First-principles data

Ba₂CrO₆Te (Fm3̄m) by r²SCAN → net moment 0.38 μB/atom
CsPZn (P6̄m2) by PET-OMat-S+D3(BJ) (machine-learned potential) → lowest optical phonon at the zone centre (negative if imaginary) 60.41 cm⁻¹, mean lattice thermal conductivity at 300 K 3.566 W/(m K), lattice thermal conductivity across the c axis at 300 K 4.596 W/(m K), lattice thermal conductivity along the c axis at 300 K 1.507 W/(m K), mean lattice thermal conductivity at 300 K with a single isotope of each element 3.691 W/(m K)
Cs2RbInF4 (P2/m) by r²SCAN → mean electron mass 0.62 m_e
V2Pd2C (R-3m) by r²SCAN → phonon-limited resistivity at 300 K 27.6 μΩ cm
AlF₆La (Fm3̄m) by r²SCAN+D3(BJ) (remark: without LO-TO splitting) → top optical phonon 639 cm-1
AlClS (P3m1) by PET-OMAD-S+D3(BJ) (machine-learned potential) → volume 22.0 Å³/atom
ordered Ga₀.₅Al₀.₅As₀.₇₅Sb₀.₂₅ (Cmm2) by PET-OMAD-S (machine-learned potential) (remark: without LO-TO splitting) → top optical phonon 352 cm-1
GaInN₃Sc (P2/m) by HSE06 → calculated band gap 1.08 eV